| formula | symmetry | system | theory | remark | result |
|---|---|---|---|---|---|
| Mg₈Ag₆Sn | - | (101̄1)-oriented film, about 13 Å thick (on the ordered crystal's own axes), with Li for the outermost Ag | HSE12s | - | calculated band gap 0.0 eV |
| Ag2In | Pnma | (010) surface, 4.2 Å film | r2SCAN+SOC | doubtful | mean density of states in a window of roughly ±0.2 eV centred on E_F 0.267 states/eV per atom |
| NiSeO3 | Pnma | - | HISS | not the ground state | calculated band gap 5.2 eV |
| Ga₄PSb₃ | R3m, No. 160 | Sn_Ga defect (site 1 of 4), 1 in 16 | PET-OMAD-S (machine-learned potential) | - | substitutional energy 0.6 eV |